Simulation summary

monoclinic HfO2 (No. 14), Ta_Hf-H_i complex, charge -1, spin 1/2, about C1 symmetry, nucleus: Ta with 1 H at 1.79 Å and 7 O at 2.07 to 2.31 Å, part of the defect and with the most spin
functional: r2SCAN on HSE06 geometries
atomic spin population (Voronoi partitioning): 0.670 electrons